DFT results

Compound  Case  Functional  Remark  Reaction energy to the adsorbed products, relative to the separated reactants [eV]
clean (0001) surface of ruthenium  reaction Hf(NO3)4 → HfN4O12* (with its ring open) at a full inhibitor layer of acetylacetone (enol) (bound by Hacac → C5H7O2* + ½ H2; 2.5 per nm²), surface cell area 1.57 nm²  rev-vdW-DF2//r2SCAN+rVV10  not checked against measurements; the inhibitors move aside, over an unknown barrier  -3.27